First-principles data

G0W0@ωB97X-D3(BJ)//ωB97X-D3(BJ) gives gaseous Ir(Me-amd)(C2H4) (name: (N,N'-dimethylacetamidinato)(ethylene)iridium) (remark: not checked against measurements) an E_B of occupied level 13 (numbered from the HOMO, degenerate levels grouped) of 14.5 eV, an E_B of occupied level 14 (numbered from the HOMO, degenerate levels grouped) of 14.9 eV, an E_B of occupied level 15 (numbered from the HOMO, degenerate levels grouped) of 15.2 eV, an E_B of occupied level 16 (numbered from the HOMO, degenerate levels grouped) of 15.8 eV, an E_B of occupied level 17 (numbered from the HOMO, degenerate levels grouped) of 16.5 eV and an E_B of occupied level 18 (numbered from the HOMO, degenerate levels grouped) of 17.5 eV.
G0W0@ωB97X-D3(BJ)//ωB97X-D3(BJ) predicts that gaseous RuI2 (name: ruthenium diiodide) (remark: not checked against measurements) has an E_B of occupied level 13 (numbered from the HOMO, degenerate levels grouped) of 13.5 eV, an E_B of occupied level 14 (numbered from the HOMO, degenerate levels grouped) of 20.8 eV and an E_B of occupied level 15 (numbered from the HOMO, degenerate levels grouped) of 21.3 eV.